{"compound": "Ruddlesden-Popper Ba2ZrO4", "system": "(001) film at -2% biaxial strain, space group I4/mmm", "method": "PBEsol", "remark": "not checked against measurements; its symmetry isn't settled", "strain energy with respect to the stress-free structure [meV per formula unit]": 71.3, "⟨σ∥⟩ (tension positive) [GPa]": -5.2}
{"compound": "alpha-quartz SiO2", "space_group": "P3221, #154", "system": "Mg_Si-N_O, charge -1, spin 1, about C1 symmetry, nucleus: N with 1 Si at 1.76 Å and 1 Mg at 2.12 Å, part of the defect and with the most spin", "method": "HSE06", "¹⁴N A-tensor eigenvalue of smallest magnitude [MHz]": -27.6, "¹⁴N principal hyperfine coupling constant (middle by magnitude) [MHz]": 38.0, "¹⁴N hyperfine A-tensor eigenvalue with the largest absolute value [MHz]": 38.7, "core polarisation term of the ¹⁴N isotropic HFCC [MHz]": -42.9}
{"compound": "D022 NbPd3", "space_group": "I4/mmm, #139", "method": "RPBE + Boltzmann transport with electron-phonon scattering", "remark": "the same calculation in r2SCAN missed its lab check", "a-axis phonon-limited resistivity at 295 K [μΩ·cm]": 12.3, "phonon-limited electrical resistivity along c at 295 K [μΩ·cm]": 22.7, "phonon-limited resistivity 3/Tr(σ) at 295 K [μΩ·cm]": 14.6, "electron mean free path λ at 295 K, from the ρλ product and the phonon-limited resistivity [nm]": 9.25}
{"compound": "H3P2O7⁻(aq)", "system": "singlet, protonated at phosphoryl O ×3; ligand, in any protonation state: pyrophosphate", "method": "ωB97M-V/SMD//B3LYP-D4 with no outer waters", "highest occupied molecular orbital (HOMO) energy [eV]": -10.500, "LUMO level (possibly a diffuse orbital) [eV]": 0.755, "continuum solvation free energy ΔG_solv [kJ/mol]": -325.2, "electric dipole moment with respect to the center of mass [D]": 11.35}
{"compound": "uncovered (110) face of molybdenum", "system": "C atom (in C2H5; bonded to 2 H and C, and to 3 Mo of the surface; one of 2 alike) of the adsorbed product of the step ZnEt* → Zn* + Et* (earlier: ZnEt2 dissociates at its bond to Et), surface concentration Γ = 0.89 nm⁻²", "method": "PBEsol ΔSCF on r²SCAN+rVV10 geometries", "remark": "its lab check passed, but had no case like this; the product may have lower forms", "Fermi-referenced C 1s XPS binding energy calibrated to a single measured peak [eV]": 284.74}
{"compound": "reaction Ru(acac)2(CO)2* → Ru(CH3C(O)CHC(CH2)O)(acac)(CO)2* + H* on Ru(0001) precovered with 5.0 H per nm²", "system": "1.59 nm² cell, acac: acetylacetonate", "method": "harmonic transition-state theory on rev-vdW-DF2", "remark": "this method missed its lab check on clean surfaces' barriers; the search may have missed a lower arrangement of the layer; any barrier to entering the layer is left out; may be too fast, as any rise to the separated fragments isn't counted", "log10 of the reactive sticking coefficient at 300 °C, neglecting site blocking by the layer": 0.0}
{"compound": "α-W", "system": "diffusion of W-site Sn via W vacancies, path: the lowest for long-range travel", "method": "RPBE", "remark": "the same calculation in PBEsol missed its lab check", "pressure derivative of the migration barrier, dE_m/dP [Å³]": 1.0, "dE_m/dε for in-plane biaxial strain, (110) plane (ε > 0 in tension, min. over orientations) [meV/%]": -81, "maximum ∂Em/∂ε_biax over orientations, (110) plane, tensile strain positive [meV/%]": 61, "min. dE_m/dε over orientations (uniaxial stress ∥ [100], tensile ε > 0) [meV/%]": -16, "largest (most positive) strain coefficient of the migration energy among orientations, under uniaxial tension along [100] [meV/%]": 8}
{"compound": "W(NtBu)2(NMe2)2 adsorbed on hydroxylated bixbyite Y2O3(111), with 3.1 bridging OH per nm²", "system": "coverage 0.52 per nm², intact", "method": "HSE06-D3//r²SCAN+rVV10", "remark": "not checked against measurements; a bond of the surface opens", "adsorption energy E_ads (negative = exothermic) [eV]": -2.39}
{"compound": "TiN(100) (clean surface)", "system": "MoO2Br2 adsorbed on a full inhibitor layer of aniline (bound by aniline → C6H6N* + ½ H2; 4.5 per nm²), less one molecule per cell,, cell footprint 1.78 nm²", "method": "rev-vdW-DF2//r²SCAN+rVV10", "remark": "not checked against measurements", "ΔE_ads for the molecularly adsorbed state (negative = stable) [eV]": -3.39}
{"compound": "gaseous Al(EtCp)(CH3)2", "method": "PBE0-D3(BJ)", "shortest bond length from the central Al to a ligand C atom [Å]": 1.970, "longest distance from the central Al to a coordinated C [Å]": 2.332, "q(Al) from IAO population analysis, central atom [e]": 1.16, "Bader charge on the central Al [e]": 2.33}
{"compound": "a-InGaO (In:Ga = 1:1)", "system": "O atom (bonded to 2 In and 2 Ga; 2.88 Å from the defect) at an O vacancy (charge 0; the missing O was bonded to 3 In; nearest metals In at 1.7 Å, In at 1.9 Å, In at 2.6 Å, Ga at 3.4 Å and Ga at 3.5 Å)", "method": "r2SCAN", "remark": "such values missed their lab check; a learned potential made the glass", "¹⁷O quadrupolar coupling constant C_Q [MHz]": 3.13, "quadrupolar asymmetry parameter ηQ": 0.47}
{"compound": "low-density amorphous structure of InGaZnO4 at 4.75 grams per cubic centimetre", "system": "Zn atom (bonded to 4 O; 3.08 Å from the defect) at an O vacancy (charge 0; the missing O was bonded to 1 In and 3 Zn; nearest metals Zn at 1.6 Å, In at 1.6 Å, Zn at 2.3 Å, Zn at 3.0 Å and Zn at 3.1 Å)", "method": "LAK on r²SCAN geometries", "remark": "such values missed their lab check; a learned potential made the glass; includes a lasting rearrangement of the glass", "⁶⁷Zn quadrupolar coupling constant C_Q [MHz]": 8.2}
{"compound": "reaction Al(iPr-amd)(CH3)2* → Al(iPr-amd)(CH3)* + CH3* on Al/Ni-terminated NiAl(110)", "system": "iPr-amd: N,N'-diisopropylacetamidinate", "method": "rev-vdW-DF2", "remark": "this method puts whole depositions too far uphill", "energy of reaction with all species adsorbed separately [eV]": -0.41}
{"compound": "ZrO2:(In,Ta) in the polar Pca2₁ phase, on 6.25% and 6.25% of cation sites respectively", "system": "unstressed, a single quasi-random Zr28In2Ta2O64 supercell, uniform P reversal in which polar and spacer layers trade places", "method": "r²SCAN+rVV10", "remark": "another path to the same state is lower", "average volume per cation in the transition-state structure [Å³]": 36.15, "calculated electronic band gap (at the transition state) [eV]": 4.66}
{"compound": "a-InGaZnO (In:Ga:Zn = 2:1:2)", "system": "Zn atom (bonded to 4 O at 1.92 to 2.07 Å), defect-free quenched configuration #1", "method": "LAK on r²SCAN geometries", "remark": "such values missed their lab check; a learned potential made the glass", "⁶⁷Zn quadrupolar coupling constant C_Q [MHz]": -23.0}
{"compound": "rutile GeO2", "system": "point defect Sn_Ge, electrically neutral, 1x10^20 defects/cc", "method": "PBEsol (partly with r²SCAN force constants) + T-matrix and Boltzmann transport", "remark": "the same calculation in r2SCAN missed its lab check", "average defect scattering rate of 1.5 THz phonons from mass contrast alone [ns⁻¹]": 0.087, "average defect scattering rate of 2 THz phonons from mass contrast alone [ns⁻¹]": 0.31, "average defect scattering rate of 3 THz phonons from mass contrast alone [ns⁻¹]": 2.7, "average defect scattering rate of 4 THz phonons from mass contrast alone [ns⁻¹]": 22, "average defect scattering rate of 6 THz phonons from mass contrast alone [ns⁻¹]": 21, "average defect scattering rate of 8 THz phonons from mass contrast alone [ns⁻¹]": 12}
{"compound": "splitting of a free TaF5(PH3) molecule into neutral TaF4(PH3) and F fragments", "method": "r²SCAN-D4//ωB97X-D3(BJ)", "remark": "not checked against measurements", "dissociation energy at 0 K [eV]": 6.27}
{"compound": "D022 VNi3", "system": "r2SCAN-relaxed structure", "method": "LAK + Boltzmann transport with a constant relaxation time", "remark": "the same calculation in r2SCAN missed its lab check on Hall coefficients for a constant mean free path; a component's sign depends on the scattering that is assumed", "ordinary Hall coefficient R0 at 295 K in a weak field parallel to a (negative for electron-like carriers) [×10⁻¹⁰ m³/C]": 1.41, "low-field ordinary RH (295 K, H ∥ c) [×10⁻¹⁰ m³/C]": 4.74, "orientationally averaged weak-field ordinary Hall coefficient at 295 K [×10⁻¹⁰ m³/C]": 2.52}
{"compound": "AlN (wurtzite), Y content 33.3% of cation sites", "system": "(0001)-oriented film at -2% biaxial strain, single Al32Y16N48 special quasirandom structure", "method": "HSE06 on r²SCAN+rVV10 geometries", "remark": "this method missed its lab check", "calculated electronic band gap (counting any defect levels) [eV]": 3.98}
{"compound": "bare GaAs(110)", "system": "O atom (bonded to H and C, and to Ga of the surface) of intact adsorbed MeOH, coverage 0.74 per nm²", "method": "HSE06 ΔSCF on r²SCAN+rVV10 geometries", "remark": "its lab check passed, but had no case like this", "O 1s core-electron binding energy (CEBE) from the adsorbate-free substrate's vacuum level on a scale anchored to one measured line [eV]": 538.56}
{"compound": "clean p(2×2)-reconstructed Ge(100) surface with asymmetric (buckled) dimers after uptake of 3.1 N atoms/nm²", "system": "reaction 1/2 N2(g) → N(surface), simulation cell with a 1.28 nm² cross-section parallel to the surface", "method": "RPBE//r²SCAN+rVV10", "remark": "r2SCAN+rVV10 missed its lab check on metals; a rebuilt layer, which a real surface needn't reach", "mean reaction energy between zero coverage and this coverage [eV]": 0.48, "coverage-averaged reaction energy, 1.6 nm⁻² → this coverage [eV]": 0.38}
{"compound": "a-InGaO (In:Ga = 2:1)", "system": "O atom (neighbours Ga at 1.87 Å (which has 3 O), Ga at 2.08 Å (6 O), In at 2.19 Å (5 O), In at 2.39 Å (6 O); 2.68 Å from the defect) at an O vacancy (charge +1; the missing O was bonded to 2 In and 1 Ga; nearest metals Ga at 1.8 Å, In at 2.2 Å, In at 2.6 Å, In at 3.2 Å and In at 3.4 Å)", "method": "LAK on r²SCAN geometries", "remark": "not checked against measurements; a learned potential made the glass; it may ionize in a larger cell; this form is never the stable one in HSE06", "one-third of the trace of the ¹⁷O hyperfine tensor [MHz]": -69.2, "principal ¹⁷O hyperfine coupling constant of smallest magnitude [MHz]": -59.8, "principal ¹⁷O hyperfine coupling constant of intermediate magnitude [MHz]": -60.1, "¹⁷O hyperfine coupling Azz (largest-magnitude principal value) [MHz]": -87.7}
{"compound": "BF3 on clean Ir(111)", "system": "molecularly adsorbed at 0.98 per nm²", "method": "r²SCAN+rVV10", "energy cost of deforming the surface to its adsorbed geometry [eV]": 0.00, "adsorbate deformation energy [eV]": 0.01, "E_int between the deformed adsorbate and surface [eV]": -0.34, "ΔEc,nl on adsorption (nonlocal dispersion term) [eV]": -0.21, "change in vibrational zero-point energy (ZPE) due to adsorption [eV]": 0.01, "highest adsorbate harmonic frequency [cm⁻¹]": 1428}
{"compound": "a-Al2O3 with an OH site density of 7.2 sites/nm²", "system": "reaction Ru(tmm)(CO)3 → Ru(tmm)(CO)2* + CO (Ru(tmm)(CO)3 = tricarbonyl(trimethylenemethane)ruthenium) at a full inhibitor layer of acetylacetone (enol) (bound by Hacac + OH* → C5H7O2* + H2O; 3.6 per nm²), less one molecule per cell,, cell footprint 1.11 nm²", "method": "ωB97M-V//r²SCAN+rVV10", "remark": "not checked against measurements; one patch of a glass that a learned potential made; the slab has a lower form", "energy of the adsorbed products relative to the separated reactants [eV]": 1.05, "overall energy change of reaction from isolated reactants to isolated products [eV]": 1.14}
{"compound": "TiO2 in the rutile structure with In on 2 of the Ti sites and H on 2 of the interstitial sites in 8 formula units", "system": "lowest arrangement found, stress-free, space group Ima2, the ideal rutile cell's axes a ≤ b", "method": "r²SCAN+rVV10", "remark": "this method missed its lab check; undoped rutile TiO2 comes out much too soft", "soft-mode frequency (E ∥ a) [cm⁻¹]": 222, "b-axis soft-mode frequency [cm⁻¹]": 222, "soft-mode frequency (E ∥ c) [cm⁻¹]": 147, "relative contribution of the soft mode to the lattice dielectric constant along a": 0.59, "soft-mode fraction of the ionic dielectric constant along b": 0.59, "Δε_soft/ε_ion along c": 0.17}
{"compound": "C54 TiSi2", "space_group": "Fddd", "system": "P migration by the vacancy mechanism, path: the lowest for long-range travel along one line, on Si's site, paired with a vacancy of Si", "method": "RPBE", "remark": "a rival form or path lies close; not checked against measurements", "pressure derivative of the migration barrier, dE_m/dP [Å³]": 1.9, "∂Em/∂ε_biax in the (001) plane, tensile strain positive [meV/%]": -25, "dE_m/dε (uniaxial stress ∥ [100], tensile ε > 0) [meV/%]": -32}
{"compound": "amorphous HfO2 with 6.7 OH per nm²", "system": "reaction O-H* + Mo(C6H6)2 → O-Mo(C6H6)(C6H6·H)*, 1.19 nm² cell", "method": "optB88-vdW//r²SCAN+rVV10", "remark": "r2SCAN+rVV10 missed its lab check on barriers; a lower path may exist; a structure isn't fully relaxed; one patch of a glass that a learned potential made", "TS energy relative to separated reactants [eV]": 0.37}
{"compound": "[Au(OH)2]⁻ dissolved in water", "system": "singlet state, linear geometry", "method": "B3LYP-D4/C-PCM with no outer waters", "internuclear distance between the most positively charged H and the O bonded to it [Å]": 0.969, "E_ZPE [kJ/mol]": 63.9, "harmonic νs(Au–L) [cm⁻¹]": 503, "Au coordination number": 2}
{"compound": "RhH(CO)4/Rh(111)", "method": "RPBE//rev-vdW-DF2", "remark": "the same calculation in rev-vdW-DF2 missed its lab check on binding energies; a bond is so stretched that an adsorbate may be little more than its pieces; some starts fell apart, so it may be short-lived", "G_ads (harmonic), 10 Pa, 200 °C [eV]": -0.61, "G_ads (harmonic), 10 Pa, 300 °C [eV]": -0.31, "G_ads (harmonic), 10 Pa, 400 °C [eV]": -0.02}
{"compound": "C_B next to an adsorbed H atom in freestanding single-layer h-BN", "method": "rev-vdW-DF2", "remark": "the same atoms are lower as another defect; one charge is never the lowest in HSE06 (negative U); the conduction band edge is a weakly bound state; such values missed their lab check", "(+2/+1) level's depth below the conduction band minimum [eV]": 5.58}
{"compound": "gas-phase dissociative electron attachment e⁻ + EtSH → CH3CH2S⁻ + H", "system": "parent molecule: ethanethiol", "method": "CCSD(T)//ωB97X-D3(BJ)", "remark": "not checked against measurements", "thermochemical threshold at 0 K [eV]": 1.77}
{"compound": "atomic Cl adsorbed on Si-terminated hexagonal MoSi2(10-11)", "method": "detailed balance with unit sticking on RPBE//rev-vdW-DF2", "remark": "the same calculation in rev-vdW-DF2 missed its lab check on binding energies", "log10 k_des (s⁻¹) at 200 °C": -17.3, "log10 k_des (s⁻¹) at 300 °C": -11.7, "log10 k_des (s⁻¹) at 400 °C": -7.8}